Simulation summary

MnCu3N in Pm-3m, cubic was studied in HSE06 hybrid DFT, where its highest spin magnetic moment among all atomic sites equals 4.437 μ_B.

Ge substituting for Ga (4-fold site) in CaCoGa4 in Cmcm (6.25% Ge) was studied in HSE12s, where its electronic density of states near the Fermi level (within about 0.4 eV) equals 0.348 states/eV per atom.

Within MACE-MPA-0 (machine-learned potential), S incorporated on the B sublattice (10-fold site) in Mo5B3 in Fmmm, orthorhombic (1 in 12) is found to have a substitutional energy of 0.27 eV.

In2GaP2As in P-3m1, trigonal was studied in HSE06 hybrid DFT (remark: doubtful: it includes the strain energy of another functional's geometry), where its ΔH_f equals -0.01 eV per atom.

Within r2SCAN+D3(BJ)+SOC, the neutral Mo vacancy in NbW3Mo2 in P4/mmm, tetragonal (24-atom cell) is found to have an electronic density of states near the Fermi level (within about 0.4 eV) of 0.542 states/eV per atom.

Sc incorporated on the Zr sublattice in Hf3Zr3In in P63/m, hexagonal (1 in 12) was studied in DFT (PBEsol), where its substitutional energy equals -0.07 eV.

A (11-20) slab of Ru2CoNi in R-3m, rhombohedral (3.9 Å film) was studied in HSE06 hybrid DFT (remark: doubtful), where its electron work function equals 3.92 eV.

Within DFT (PBEsol), a (11-20) slab of AlGeO3 in P-31m, trigonal (4.8 Å film) is found to have an electron affinity of 5.30 eV.

A (100) slab of Ag2HgGeTe4 in I-42m, tetragonal (9.5 Å film) was studied in HSE06 hybrid DFT, where its electron affinity equals 4.97 eV.

A 2D sheet of MnCo2Se6 in C2/m, monoclinic (2 layers) was studied in rVV10, where its electron work function equals 5.46 eV.

Within HSE06 hybrid DFT, Hf2Zr5TaON7 in P1, triclinic (middle pair) (remark: doubtful: it includes the strain energy of another functional's geometry) is found to have a defect pairing energy (negative when pairing is favourable) of 0.201 eV.

A 2D sheet of In8TeS2Se5 in Pm, monoclinic (1 layer) was studied in HSE06+D3 (remark: doubtful), where its electron affinity equals 4.00 eV.

La2Co3Ir in R-3m, rhombohedral was studied in DFT (PBEsol), where its ΔH_f equals -0.23 eV per atom.

A (10-10) slab of RuIr2Co2 in P-3m1, trigonal (9.2 Å film) was studied in DFT-LDA, where its electron work function equals 4.82 eV.

Within DFT (PBEsol), a (0001) slab of PdCu3 in P63/mmc, hexagonal (8.4 Å film) is found to have an electron work function of 4.97 eV.

Within DFT (PBEsol), a neutral Pt antisite on the Cu site in PtCuAl2 in Fm-3m, cubic (32-atom cell) is found to have an electronic density of states near the Fermi level (within about 0.4 eV) of 0.228 states/eV per atom.

The (10-10) surface of AmCl3 in P63/m (12.7 Å film) was studied in PBEsol+SOC, where its magnetic moment per atom equals 1.41 μB/atom.

A (010) film of ScZrZn3 (about 13 Å thick (on the ordered crystal's own axes), with Mg for the outermost Sc) was studied in WC, where its electronic density of states near the Fermi level (within about 0.2 eV) equals 0.621 states/eV per atom.

Cr2Pt6B in Fm-3m, cubic was studied in DFT (PBEsol), where its V/N equals 14.2 Å³ per atom.

Within r2SCAN meta-GGA, a neutral Ni antisite on the Ti site in BaTiNiAs2 in I-4m2, tetragonal (25-atom cell) is found to have a mean outward relaxation of the nearest neighbours around the defect of -0.088 Å and a displacement d_max of the most displaced host atom of 0.108 Å.

A (100) slab of Rb2VCl3F in Immm, orthorhombic (8.4 Å film) was studied in MACE-MPA-0 (machine-learned potential) (remark: not the ground state), where its surface formation energy equals 0.22 J/m2.

The (10-10) surface of BaCoO2 in P3121 (16.4 Å film) was studied in PBEsol+DMFT, where its long-time d-shell moment in the paramagnet (maximum over sites) equals 2.850 μ_B and its maximum short-time (τ = 0) d-shell moment equals 2.881 μ_B.

A film, in (010) orientation, of NbPd2 (about 10 Å thick, with Pt for the outermost Pd) was studied in HSE06 hybrid DFT, where its electronic density of states near the Fermi level (within about 0.2 eV) equals 0.595 states/eV per atom.

The (11-20) surface of Ti2GaC MAX phase in P63/mmc (6.1 Å film) was studied in DFT (PBEsol), where its electronic density of states near the Fermi level (within about 0.2 eV) equals 0.749 states/eV per atom.